Simulation summary

rhombohedral dititanium nitride (Ti₂N) in R3̄m, (112̄0) surface, 4.5 Å thick by PBE → average DOS within approximately ±0.2 eV of the Fermi level 1.061 states/eV per atom
TaVH in Cm by WC → average DOS within approximately ±0.2 eV of the Fermi level 0.608 states/eV per atom, Fermi velocity averaged over the Fermi surface 4.575 10⁵ m/s
orthorhombic TaNbAsP (010) surface in Imm2, 6.8 Å thick by LDA (remark: doubtful) → average DOS within approximately ±0.2 eV of the Fermi level 0.472 states/eV per atom
D023 zirconium trialuminide (100) surface in I4/mmm, 4.0 Å thick by PBEsol → average DOS within approximately ±0.2 eV of the Fermi level 0.637 states/eV per atom
rhombohedral ZrSSe in R3m by LDA → average DOS within approximately ±0.2 eV of the Fermi level 0.189 states/eV per atom, Fermi velocity averaged over the Fermi surface 1.839 10⁵ m/s
LiHg3 in P63/mmc, (0001) surface, 9.6 Å film by vdW-DF-cx (remark: doubtful) → average DOS within approximately ±0.2 eV of the Fermi level 0.400 states/eV per atom
TiGeSi, (001) film, about 9 Å thick (on the ordered crystal's own axes), with Pd for the outermost Ge by BLYP → average DOS within approximately ±0.2 eV of the Fermi level 0.663 states/eV per atom
titanium(II) hydride (TiH₂), (101) film, ≈8 Å thick, H → Cl substitution at the outermost H sites by PBEsol → average DOS within approximately ±0.2 eV of the Fermi level 0.426 states/eV per atom